{"compound": "TlHfH2Cl8", "space_group": "C2/m, no. 12", "method": "r2SCAN+rVV10", "colour parameter L*": 38, "CIELAB a* (+ red, − green)": -2, "colour coordinate b*": -2, "metric chroma C*_ab": 3}
{"compound": "C16H10AgF6N4O2Sb", "space_group": "P-1, no. 2", "method": "r2SCAN+rVV10", "silver electric field gradient (V_zz) [×10²¹ V/m²]": 6.34, "EFG asymmetry parameter η at the Ag site": 0.59, "antimony electric field gradient (V_zz) [×10²¹ V/m²]": 1.25, "EFG asymmetry parameter η at the Sb site": 0.43, "magnitude of e²qQ/h at the Sb site [MHz]": 16.5, "highest Sb NQR frequency [MHz]": 4.78}
{"compound": "C18H18N8Pd", "space_group": "P-1, no. 2", "method": "r2SCAN+rVV10", "avg. Bader vol. (Pd) [Å3]": 18.8, "avg. Bader vol. (C) [Å3]": 9.2, "avg. Bader vol. (N) [Å3]": 13.5, "avg. Bader vol. (H) [Å3]": 6.4}
{"compound": "Sr2SnTe2S2", "space_group": "P21/m", "method": "r2SCAN+rVV10", "mass per unit volume [g/cm^3]": 4.82}
{"compound": "Fe3Sb2O4Br4", "space_group": "Cmce, no. 64", "method": "DFT-HSE06", "largest unsigned sphere-projected magnetic moment among iron sites [μ_B]": 3.31}
{"compound": "Sc4Rh2Ag", "space_group": "R-3m, no. 166", "method": "DFT-r2SCAN", "unscreened plasma energy of the conduction electrons [eV]": 3.93, "minimum unscreened ħω_p over polarizations [eV]": 3.83, "ħω of the lowest plasmon [eV]": 10.79, "−ε_1/ε_2 at 633 nm": 0.27, "fraction of incident sunlight absorbed by an opaque specimen [%]": 47, "VLT (10 nm film) [%]": 37}
{"compound": "ScTiCo4Al2", "space_group": "P4/mmm, no. 123", "method": "DFT-r2SCAN", "resistivity–mean free path product along the worst axis [×10⁻¹⁶ Ω m²]": 24.7}
{"compound": "AgZr(BO3)2", "space_group": "C2/c, no. 15", "method": "DFT-r2SCAN", "E_f [eV/atom]": -2.36}
{"compound": "LaZnGa2", "space_group": "Cmcm, no. 63", "method": "DFT-r2SCAN", "La 5d PDOS at E_F (states/eV/La atom)": 0.56, "La 4f PDOS at E_F (states/eV/La atom)": 0.11, "Zn 3d PDOS at E_F (states/eV/Zn atom)": 0.013, "Ga 4s PDOS at E_F (states/eV/Ga atom)": 0.061, "Ga 4p PDOS at E_F (states/eV/Ga atom)": 0.29}
{"compound": "Hf2PdSi2", "space_group": "P4/mbm, no. 127", "method": "DFT-r2SCAN", "magnitude of e²qQ/h at the Pd site [MHz]": 69.2, "highest Pd NQR frequency [MHz]": 20.8, "silicon electric field gradient (V_zz) [×10²¹ V/m²]": -2.14, "EFG asymmetry parameter η at the Si site": 0.25}
{"compound": "RaSrCl4", "space_group": "P4/mmm, no. 123", "method": "r2SCAN+rVV10", "E(VB) − E(VB−1) [eV]": 0.00}
{"compound": "Cs3PmTm2Te6", "space_group": "C2/m, no. 12", "method": "DFT-HSE06", "remark": "4f levels left out", "calculated lowest direct bandgap [eV]": 2.53, "calculated fundamental gap including spin–orbit effects [eV]": 1.59, "calculated minimum direct band gap with spin-orbit coupling [eV]": 2.40}
{"compound": "K2UO4", "space_group": "Pbam", "method": "DFT-r2SCAN", "E(VB) − E(VB−1) [eV]": 0.00}
{"compound": "ordered LiI0.5Br0.5", "space_group": "P3m1, no. 156", "method": "r2SCAN shifted to the HSE06 gap with spin–orbit coupling", "ordinary refractive index at 589 nm": 1.78, "c-axis refractive index at 589 nm": 1.79}
{"compound": "Sc8Cu2Al", "space_group": "C2/m, no. 12", "method": "DFT-r2SCAN", "Sc 3d PDOS at E_F (states/eV/Sc atom)": 0.83, "Cu 3d PDOS at E_F (states/eV/Cu atom)": 0.089, "Al 3p PDOS at E_F (states/eV/Al atom)": 0.27}
{"compound": "Ca7Sb3O2", "space_group": "I4/mmm", "method": "DFT-r2SCAN", "bulk modulus B_0 [GPa]": 54}